Q: What does HSE06 on r2SCAN geometries give for a Zn atom (neighbours O at 1.94, 1.98 and 2.02 Å; nearest metal Ga at 2.84 Å; 2.06 Å from the defect) at an O vacancy holding one H (charge 0; as H on metal; the missing O was bonded to 1 In, 1 Ga and 2 Zn; nearest metals Ga at 1.8 Å, Zn at 2.1 Å, In at 2.4 Å, Zn at 2.5 Å and Ga at 3.5 Å) in InGaZnO4 quenched into the amorphous state at 3 K ps⁻¹ (remark: a learned potential made the glass; it may ionize in a larger cell; this form is never the stable one in HSE06)?
A: The Ns↑ − Ns↓ in the atom's PAW sphere is 0.050 electrons, the p-projected spin density integrated over the atomic PAW sphere is 0.050 electrons and the spin-up minus spin-down d occupation in the atom's PAW sphere is 0.008 electrons.